[HSE06 hybrid DFT] BaGeRhSr (R3m), Hf substituting for Sr (HfSr), substitution level 1/7 (remark: doubtful): substitution energy = 0.36 eV
[mBEEF] Hf3S2Se8Sn2 (P-3m1), Ga substituting for Sn (GaSn), substitution level 1/6 (remark: doubtful: it includes the strain energy of another functional's geometry): substitution energy = 0.82 eV
[MS-PBEl] AlIr3V2 (P4/mmm), Sn substituting for Al (Sn(Al)), substitution level 1/4 (remark: doubtful: it includes the strain energy of another functional's geometry): substitution energy = 2.36 eV
[DFT-LDA] Yb2Pd2In (P4/mbm), Cd substituting for In, 1 in 6: substitution energy = 0.38 eV